Calculated properties

rev-vdW-DF2 gives a single B adatom on bare MgO(100) (remark: the same calculation in r2SCAN+rVV10 missed its lab check on barriers) an adatom migration barrier for hopping in the most favorable direction of 1.228 eV.

r²SCAN predicts that an O atom (bonded to 1 Ga and 2 Zn; 3.60 Å from the defect) at interstitial H (charge +1; as a hydroxyl; nearest metals Zn at 2.4 Å, Zn at 2.5 Å, Ga at 2.6 Å, Zn at 2.7 Å and Ga at 3.4 Å) in gallium zinc oxide (amorphous, 1 Ga per 2 Zn) (remark: not checked against measurements; a learned potential made the glass; includes a lasting rearrangement of the glass; without the cell's charged background, about 0.2 eV higher per unit of positive charge; with the core hole its sign may differ) has an initial-state contribution to the O 1s binding energy shift from the average over O atoms in the defect-free film of -0.51 eV and a ΔEB(O 1s, initial state) with respect to the same site in the defect-free cell of -0.07 eV.